Calculated properties

Crystal, Space group, Method, Result
rhombohedral ULu6O12, -, r²SCAN, distance between the nearest uranium and oxygen atoms 2.08 Å; distance between the nearest lutetium and oxygen atoms 2.17 Å
tetragonal Zn4Cu3Pd, P4/mmm, r²SCAN, distance between the nearest copper and zinc atoms 2.53 Å; distance between the nearest palladium and zinc atoms 2.59 Å
monoclinic Ga3Mo4Y2C3, C2/c, r²SCAN, distance between the nearest molybdenum and carbon atoms 2.08 Å; distance between the nearest yttrium and carbon atoms 2.47 Å; nearest-neighbour spacing d(Ga–Ga) 2.74 Å
Ca2Lu2Sn2O, I4/mmm, r²SCAN, distance between the nearest lutetium and oxygen atoms 2.30 Å; distance between the nearest calcium and oxygen atoms 2.82 Å; distance between the nearest lutetium and tin atoms 3.15 Å
Mg2PtCu, Pmmm, r²SCAN, distance between the nearest magnesium and platinum atoms 2.72 Å; distance between the nearest magnesium and copper atoms 2.73 Å
orthorhombic Zn2La3Ge3, Cmcm, r²SCAN, distance between the nearest zinc and germanium atoms 2.56 Å; distance between the nearest lanthanum and germanium atoms 3.04 Å
trigonal MgCsAsCl6, P312, r2SCAN+rVV10, distance between the nearest arsenic and chlorine atoms 2.50 Å; distance between the nearest magnesium and chlorine atoms 2.50 Å; distance between the nearest cesium and chlorine atoms 3.42 Å
monoclinic C11H20Cl2GeN2, Cc, r2SCAN+rVV10, distance between the nearest hydrogen and carbon atoms 1.09 Å; distance between the nearest nitrogen and carbon atoms 1.35 Å; nearest-neighbour spacing d(C–C) 1.37 Å; distance between the nearest germanium and carbon atoms 2.09 Å; distance between the nearest germanium and chlorine atoms 2.31 Å
orthorhombic TaAuTl2S4, Fddd, r2SCAN+rVV10, distance between the nearest tantalum and sulfur atoms 2.29 Å; distance between the nearest gold and sulfur atoms 2.53 Å; distance between the nearest thallium and sulfur atoms 3.22 Å
trigonal Cr2SrCs3Br9, P-3m1, r2SCAN+U+rVV10, distance between the nearest chromium and bromine atoms 2.63 Å; distance between the nearest strontium and bromine atoms 2.94 Å; distance between the nearest cesium and bromine atoms 3.83 Å
orthorhombic SnIr2La4, Cmcm, r²SCAN, distance between the nearest lanthanum and iridium atoms 2.76 Å; distance between the nearest lanthanum and tin atoms 3.24 Å
CeNp5S6, C2/m, r²SCAN, distance between the nearest neptunium and sulfur atoms 2.80 Å; distance between the nearest cerium and sulfur atoms 2.87 Å